Simulation summary

- bare Mo(110), WF6 adsorbed, 1.12 nm² cell: r2SCAN+rVV10 (remark: the adsorbed molecule has a nearly broken bond) shortest distance from the molecule's W to the surface's Mo 2.49 Å
- clean Ru(0001), reaction CoCp2 → C10H9Co* + H* (by C-H scission; CoCp2 = bis(cyclopentadienyl)cobalt) at a full inhibitor layer of bis(dimethylamino)dimethylsilane (bound by SiMe2(NMe2)2 → SiC6H17N2* + ½ H2; 1.9 per nm²), less one molecule per cell,, 10 Pa gas pressure, 1.57 nm² cell: transition-state theory on optB88-vdW//r2SCAN+rVV10 (remark: not checked against measurements; assumes that the H is carried off; with estimated vibrations) log10 of the net rate per site in s⁻¹, ignoring competing reactions (150 °C) 4.3, log10 of the net rate per site in s⁻¹, ignoring competing reactions (250 °C) 4.2, log10 of the net rate per site in s⁻¹, ignoring competing reactions (350 °C) 4.2
- clean W(110), reaction MoO2Cl2 → MoO2Cl* + Cl* at a full inhibitor layer of butanethiol (bound by BuSH → C4H9S* + ½ H2; 6.1 per nm²), less one molecule per cell,, 10 Pa gas pressure, 1.48 nm² cell: transition-state theory on r2SCAN+rVV10 (remark: not checked against measurements; from a constrained structure, not a true saddle; the adsorbed precursor is ionized, so this holds only at about one per cell; the inhibitors move aside, over an unknown barrier; the reference layer relaxed to a lower form; the top may be a constrained point on the way into the layer; with estimated vibrations) log10 of the net rate per site in s⁻¹, ignoring competing reactions (250 °C) 4.2, log10 of the net rate per site in s⁻¹, ignoring competing reactions (400 °C) 4.1, log10 of the net rate per site in s⁻¹, ignoring competing reactions (550 °C) 3.8
- pristine (100) surface of TiN, reaction [C2H5S]* + MoCl5 → Cl* + [C2H5S]MoCl4* at a full inhibitor layer of diethyl disulfide (bound by Et2S2 → 2 C2H5S*; 2.8 per nm²), less one molecule per cell,, 10 Pa gas pressure, 1.78 nm² cell: transition-state theory on rev-vdW-DF2//r2SCAN+rVV10 (remark: not checked against measurements; from a constrained structure, not a true saddle; in the adsorbed product the ligand only bridges to the surface; with estimated vibrations) log10 of the reverse rate constant in s⁻¹ (400 °C) 11.7
- OH/H-terminated Si0.5Ge0.5(100) (Si-OH and Ge-H on every dimer, alternating from side to side along the row), reaction Ge-H* + MoCl5 → Ge-MoCl4* + HCl, 10 Pa gas pressure, 1.22 nm² cell: transition-state theory on optB88-vdW//r2SCAN+rVV10 (remark: r2SCAN+rVV10 missed its lab check on sticking probabilities; a higher saddle may lie on the way; an unconfirmed saddle; one random arrangement of the alloy; with estimated vibrations) log10 of the rate constant of the reaction from the adsorbed state in s⁻¹ (250 °C) 4.8
- amorphous HfO2 with 6.7 OH per nm², reaction O-H* + Hf(NMe2)4 → O-Hf(NMe2)3* + HNMe2 (Hf(NMe2)4 = tetrakis(dimethylamido)hafnium) at a full inhibitor layer of 1-hexyne (bound by BuCCH + OH* → C6H9* + H2O; 5.0 per nm²), less one molecule per cell,, 1.19 nm² cell, gas at 10 Pa: transition-state theory on r2SCAN+rVV10 (remark: not checked against measurements; a surface atom is drawn up, over an unknown barrier; an unconfirmed saddle; one patch of a glass that a learned potential made; the separated products may be too high; with estimated vibrations) log10 of the net rate per site in s⁻¹, ignoring competing reactions (150 °C) -15.5, log10 of the net rate per site in s⁻¹, ignoring competing reactions (250 °C) -13.6, log10 of the net rate per site in s⁻¹, ignoring competing reactions (350 °C) -12.2
- clean Cu(111), reaction MoO2(acac)2 → MoO(acac)2* + O* (MoO2(acac)2 = bis(acetylacetonato)dioxomolybdenum), A = 1.48 nm² per cell: r2SCAN+rVV10 (remark: not checked against measurements) reaction energy (from the separated reactants to the adsorbed products) -1.21 eV
- amorphous Si3N4 with 4.3 NH2 and 4.3 NH per nm², tetrakis(dimethylamido)hafnium adsorbed on a full inhibitor layer of phenol (bound by phenol → C6H5O* + H*; 1.7 per nm²), 1.16 nm² cell: r2SCAN+rVV10 (remark: not checked against measurements; one patch of a glass that a learned potential made; the slab has a lower form) molecular adsorption energy (negative if bound) -1.13 eV
- methylated amorphous SiO2 (a model of SiOCH), with 2.8 Si-CH3 and 1.4 OH per nm², carrying the product of O-H* + CoCp2 → O-Co(C5H5)* + CpH, reaction Co(C5H5)* + H2 → CoH* + CpH, 10 Pa gas pressure, 1.45 nm² cell: transition-state theory on HSE06-D3(BJ)//r2SCAN+rVV10 (remark: not checked against measurements; a spin crossing wasn't calculated; one patch of a glass that a learned potential made; the precursor's own reaction is doubtful; the product can fall back, so it assumes a further step that takes 1 s; the slab may have a lower form) log10 of the net rate per site in s⁻¹, ignoring competing reactions (150 °C) -15.2, log10 of the net rate per site in s⁻¹, ignoring competing reactions (250 °C) -10.9, log10 of the net rate per site in s⁻¹, ignoring competing reactions (350 °C) -8.4, log10 of the net rate per site in s⁻¹, ignoring competing reactions (450 °C) -6.9
- Si(100)-(2×1), with one H on each dimer atom, reaction Si-H* + MoOCl4 → Si-Cl* + MoHOCl3, 1.18 nm² cell, gas at 10 Pa: transition-state theory on r2SCAN+rVV10 (remark: this method missed its lab check on sticking probabilities; an electron probably moves on adsorption) Arrhenius activation energy of the reaction from the adsorbed state (250 °C) 0.83 eV, log10 of the prefactor of the reaction from the adsorbed state in s⁻¹ (250 °C) 12.2, log10 of the rate constant of the reaction from the adsorbed state in s⁻¹ (250 °C) 4.2
- bare noncrystalline Al2O3, reaction [C6H5N]H* + Ru(EtCp)2 → [C6H5N]Ru(EtCp)* + EtCpH (Ru(EtCp)2 = bis(ethylcyclopentadienyl)ruthenium) at a full inhibitor layer of aniline (bound by aniline → C6H6N* + H*; 2.7 per nm²), less one molecule per cell,, A = 1.11 nm² per cell: HSE06-D3(BJ)//r2SCAN+rVV10 (remark: not checked against measurements; crowded by its periodic images; one patch of a glass that a learned potential made) activation barrier (from the adsorbed state) 4.02 eV